{"formula": "Ga₂AlP₂As", "sg": "Imm2, #44", "xc": "PBEsol", "remark": "doubtful", "electron band mass [mₑ]": 0.36}
{"formula": "Pb₄Zn₂S₃Se₃", "sg": "C2/m, #12", "xc": "MACE-MPA-0 (machine-learned potential)", "VRH shear modulus G [GPa]": 14.39, "isotropic Young's modulus in the Voigt–Reuss–Hill (VRH) scheme [GPa]": 37.00, "Poisson's ratio from the Hill-averaged bulk and shear moduli": 0.285, "vL (polycrystal) [km s⁻¹]": 2.711, "speed of sound (shear waves, polycrystal) [km s⁻¹]": 1.486, "Debye temperature ΘD from the average sound velocity [K]": 163.5}
{"formula": "BeO", "sg": "P4₂/mnm, #136", "case": "(110)-plane biaxial strain: -1%", "xc": "PBEsol", "E_strain [meV/atom]": 2.441, "mean biaxial stress (tension positive) [GPa]": -4.946}
{"formula": "K3YI6", "sg": "R-3", "xc": "PBEsol", "E_f [eV per atom]": -1.62}
{"formula": "BaSrGa₄O₈", "sg": "P-31m, #162", "xc": "r²SCAN", "mean atomic volume [A^3/atom]": 14.6}
{"formula": "KHTe", "sg": "P21/m", "xc": "vdW-DF3-opt2", "mean atomic volume [A^3/atom]": 29.5}
{"formula": "MgMnC2O6", "sg": "R-3", "case": "-1% biaxial strain in the (10-10) plane", "xc": "r²SCAN", "magnetic moment per atom [μ_B/atom]": 0.50}
{"formula": "ScAuGe", "sg": "F-43m, #216", "xc": "r²SCAN", "E_f [eV per atom]": -0.79}
{"formula": "Si₇C", "sg": "Amm2, #38", "case": "+3.38% [100]/[001] shear strain", "xc": "optB86b-vdW", "density of states N(E) averaged over approximately EF ± 0.2 eV [states/eV per atom]": 0.087}
{"formula": "Mg₂SeTe", "sg": "I-42d, #122", "case": "(001)-plane biaxial strain: -1.2%", "xc": "PBE0-1/3+SOC", "calculated direct band gap [eV]": 4.261}
{"formula": "Zr₃TiO", "sg": "Pm-3m, #221", "xc": "PET-OMat-S (machine-learned potential)", "bulk modulus B [GPa]": 129}
{"formula": "MoSi2-type HfPd₂", "xc": "LDA", "density of states N(E) averaged over approximately EF ± 0.2 eV [states/eV per atom]": 0.621, "⟨vF⟩ [10⁵ m/s]": 4.100}
{"formula": "PdSnSeS2", "sg": "C2/m", "xc": "r2SCAN+rVV10", "lowest zone-center optical phonon frequency (negative if imaginary) [cm^-1]": 29.58}
{"formula": "Na₂PtSe₂", "sg": "Cmc2₁, #36", "case": "under uniaxial strain of +2.4% in the [010] direction", "xc": "r²SCAN", "calculated direct band gap [eV]": 1.691}
{"formula": "cubic Laves phase NbCo₂", "case": "(001)-plane biaxial strain: +2%", "xc": "r²SCAN", "lowest zone-center optical phonon frequency (negative if imaginary) [cm^-1]": -79.81}
{"formula": "MgCd4O5", "sg": "I-4", "case": "-2.25% uniaxial strain along [001]", "xc": "r2SCAN+D4", "mean atomic volume [A^3/atom]": 15.1}